crystal & space group & system & theory & d_min(F-Ti) [angstrom] & distance from F to the nearest ideal N lattice site (vacant) [angstrom] \\
\hline
hexagonal Ti2AlN & P6_3/mmc, hexagonal & fluorine trapped by the nitrogen vacancy, fluorine with 6 Ti in its first coordination shell & r²SCAN & 2.21 & 0.00 \\